Computed values

Q: What does ωB97M-V/SMD//B3LYP-D4 give for the transition state in the aqueous cleavage of the Si-O bond of Si(C2H5)(CH3)2-OSiH3 (a cluster model of a silylated oxide or low-k film) by HF (3 further explicit waters, etchant at 1 mol/L, direct path with no adduct; at this point: Si-F forms, Si-O breaks and 4 H transfers)?
A: The Si-O Wiberg bond order (bond to the leaving group) is 0.42, the intrinsic atomic orbital charge on the central Si is 1.52 e, the intrinsic atomic orbital charge on the leaving O is -1.00 e and the Si-F Wiberg bond order (forming bond) is 0.35.

Task: estimate the RPBE on r2SCAN+rVV10 geometries result for individual Re atom on a free-standing 1H-MoTe₂ monolayer in which O occupies one Te site of the upper Te plane (remark: not checked against measurements; leaving the opening costs more).
Answer: barrier to pass through the sheet from where it lands (from above) 1.01 eV and barrier to pass through the sheet from where it lands (from below) 0.17 eV

Q: What does r2SCAN meta-GGA give for a freestanding 3.02-nm-thick (111)-oriented thin film of Al1 Sc1 (Pm3̄m) (31-atomic-layer slab with two Al-terminated surfaces) (remark: not checked against measurements)?
A: The excess energy over the bulk crystal (0 K, surplus atoms referred to Al metal) is 0.125 eV/atom and the excess energy per nominal surface area (0 K, surplus atoms referred to Al metal) is 1.58 J/m².

Task: estimate the r2SCAN on r2SCAN+rVV10 geometries result for a C atom (bonded to 3 H and Si) of intact adsorbed SiMe3Cl on AlN(0001) with a 3:4 ratio of adsorbed F to top-layer Al (adsorbed at a surface density of 1.00 × 10¹⁴ per cm²) (remark: the slab has an unscreened polarization field; at best metastable, as a reacted form is lower; a bond of the surface opens).
Answer: Bader charge of C (ground state) -0.86 e, Bader charge of C (with the core hole, counting its charge) -1.44 e and adsorbate's gain of Bader electrons with the core hole (which overstates the charge transfer) 0.13

Q: What does r2SCAN+rVV10 give for the band of the Ta-O stretch of OH bonded to Ta (the lower in wavenumber of 2 such; one mode per cell) at the reacting site before the step Ta-O-H* + HfCl4 → Ta-O-HfCl3* + HCl (earlier: TaCl5 binds at O-H and loses Cl as HCl, then H2O replaces the grafted group's Cl with OH, releasing HCl (four times)) on hydroxylated (101) face of α-cristobalite SiO₂ with 4.9 OH nm⁻² present as single silanols (cell area 1.6 nm²)?
A: The mean length of the stretching bonds is 1.985 Å and the Cartesian force constant between the bond's two atoms (along the bond) is 13.9 eV/Å².

Q: What does HSE06 hybrid DFT give for a vacant Si site near the boundary between Al₂O₃ and a Si(001) substrate (3.0 Å into the Si from interface 2, the lower (001) face of Si against Al2O3, at a site bonded to 4 Si) (remark: one site in one model; a metastable level; includes a wider rearrangement of the stack; not converged with the cell's size; an unsure charge correction; this method missed its lab check; includes rebonding)?
A: The vertical level above valence band of Si (charge -4 to -3) is 1.29 eV and the mass-weighted displacement ΔQ between the charge states (-3/-4) is 5.3 amu^½ Å.

Q: What does LAK on r2SCAN geometries give for an O atom (bonded to 1 In and 2 Ga; 2.91 Å from the defect) at interstitial H (charge -1; as H on metal; nearest metals In at 1.7 Å, In at 2.3 Å, Ga at 3.0 Å, In at 3.1 Å and Ga at 3.1 Å) in amorphous In-Ga oxide (In:Ga = 1:2) (remark: such values missed their lab check; a learned potential made the glass; usually not the lowest form at this charge)?
A: The quadrupole coupling C_Q of ¹⁷O is 4.25 MHz.

Task: estimate the r2SCAN meta-GGA result for the vacancy-In pair (V_Zn–In_Zn) in zinc-blende ZnSe (F4̄3m) (q = -1) (remark: such values missed their lab check, which had only other elements).
Answer: initial-state Se 3d binding-energy shift from the perfect crystal (one atom 1.4 Å from the defect's centre) -0.52 eV, initial-state Se 3d binding-energy shift from the perfect crystal (mean over 2 atoms 3.0 Å from the defect's centre) -1.06 eV, initial-state Se 3d binding-energy shift from the perfect crystal (mean over 2 atoms 3.3 Å from the defect's centre) 0.00 eV, initial-state Zn 2p binding-energy shift from the perfect crystal (mean over 2 atoms 3.4 Å from the defect's centre) -0.36 eV, initial-state Se 3d binding-energy shift from the perfect crystal (one atom 4.0 Å from the defect's centre) -1.11 eV and initial-state Zn 2p binding-energy shift from the perfect crystal (mean over 2 atoms 4.4 Å from the defect's centre) -0.52 eV

Q: What does r2SCAN meta-GGA give for an In atom (bonded to 5 O; 2.83 Å from the defect) at interstitial H (charge +1; as a hydroxyl; nearest metals In at 2.6 Å, In at 2.6 Å, In at 2.6 Å, Ga at 2.7 Å and In at 2.8 Å) in amorphous indium gallium zinc oxide with an atomic ratio of In:Ga:Zn = 3:1:1 (remark: such values missed their lab check, which had only other elements; a learned potential made the glass; includes a lasting rearrangement of the glass)?
A: The quadrupole coupling C_Q of ¹¹⁵In is -250 MHz and the field-gradient asymmetry η is 0.74.

Q: What does CCSD(T)//ωB97X-D3(BJ) give for the gas-phase oxidative addition of SiHCl₃ to NiCl₂ to form NiH(SiCl₃)Cl₂ (remark: the same calculation in ωB97M-V missed its lab check on activation energies; part of the path wasn't followed, so the barrier may be higher; a far lower saddle may exist; its basis overbinds saddles with such heavy atoms, so the barrier is probably too low)?
A: The transition-state enthalpy at 298 K (relative to the separated reactants, triplet path) is 202.0 kJ/mol.

Task: estimate the r2SCAN meta-GGA result for Iᵢ diffusion in Rh1 Si1 (Pnma) (ground state I on a Si site with the Si kicked out, highest saddle point for migration along [010], I coordinated by 5 Rh and 4 Si, host Rh and Si displaced from lattice sites).
Answer: vibrational energy ħω of I in the fixed host (lower of two modes across the path) 18 meV and vibrational energy ħω of I in the fixed host (higher of two modes across the path) 24 meV

Task: estimate the DFT (PBEsol) result for the band of the skeletal bend at OH bonded to Ga and In (mixed with the skeletal bend at C bonded to three C and N; In-O stretch of OH bonded to Ga and In; one mode per cell) at the reacting site before the step O-SiH2(NHtBu)* + H2O → O-SiH2(OH)* + tBuNH2 (earlier: SiH2(NHtBu)2 binds at O-H and loses NHtBu as tBuNH2) on amorphous InGaZnO₄ with a surface OH density of 6.9 nm⁻² (cell area 1.2 nm²) (remark: not checked against measurements; one small patch, and a learned potential made the glass; less sure, as it couples to atoms that were held; rough, from few k-points).
Answer: infrared intensity (per cell, summed over both in-plane directions) 14 km/mol